DFT results

crystal, space group, functional, DOS(EF) [per eV per atom]
Li2ZrP2, P-3m1, DFT (r2SCAN), 0.032